DFT results

[r2SCAN+D3(BJ)] monoclinic TiS2I2 [C2/m, No. 12], neutral S vacancy (V(S)) (site 1 of 2), 30-atom supercell, elemental reference states: formation enthalpy = 0.3 eV
[PBEsol] monoclinic Al3Ga3P4Sb2 [Cm, No. 8], neutral Sb antisite on the P site (Sb(P)) (site 3 of 4), 36-atom supercell, elemental reference states: formation enthalpy = 0.8 eV